r2SCAN meta-GGA run on GaN (0001) bearing three Cl atoms for each four Ga atoms of the top layer, recoil ejection of Cl from the surface, Cl bonded to 2 Ga atoms of the slab and 0.24 Å lower than the highest atom, initial velocity along the outward normal, 1.05 nm² supercell, T = 0 K finished: mean chlorine-gallium bond length to the surface before the kick = 2.48 Å, initial Bader charge of the Cl recoil atom = -0.59 e, average QTAIM charge of the Ga atoms directly bonded to it before the impulse = 1.62 e